According to dielectric-dependent r2SCAN hybrid on r2SCAN geometries, Tl on Si's site at the 90° Shockley partial in Si (space group Fd-3m) (Burgers vector 1/6⟨112⟩, line along ⟨110⟩, glide plane (111), core structure: glide set, with the single-period reconstruction, one defect per 15.4 Å of line) (remark: the same calculation in r2SCAN missed its lab check) has a dislocation binding energy of the defect with charge -1, positive if attractive of 0.76 eV.